Within PBEsol on r2SCAN+rVV10 geometries, a freestanding ZrO₂ membrane with (101) faces and 8 cation layers, derived from the polar oIII polymorph (Pca2_1) (polar axis c, with 3 HCl taken up on each face per 37 Å² cell) (remark: not checked against measurements) is found to have a parent bulk phase energy with the monoclinic (P21/c) bulk set to zero of 52.3 meV per cation.